Calculated properties

| compound | symmetry | system | theory | result |
|---|---|---|---|---|
| CNTa2 | No. 44 | (100) facet, 6.0 Å thick film | r²SCAN+SOC | E_vac − EF 4.48 eV |
| BiLi2NbO6 | No. 148 | (11-20) facet, 7.8 Å thick film | HSE06@PBE | theoretical energy band gap 2.55 eV |